Computed values

Q: What does rev-vdW-DF2 give for adsorbed Mo(PF3)5 on Mo(110) with preadsorbed N at 4.6 atoms/nm² (lateral cell area: 1.75 nm²) (remark: the layer rearranges into a higher form than its reference, and a lower one may exist; an adsorbed state may be short-lived; the search may have missed a lower arrangement of the layer)?
A: The shortest bond from adsorbate Mo to surface Mo is 2.69 Å, the shortest bond from adsorbate F to surface Mo is 2.29 Å, the shortest bond from adsorbate P to surface Mo is 2.35 Å, the longest Mo-P bond length within the adsorbate is 3.05 Å and the longest F-P bond length within the adsorbate is 1.72 Å.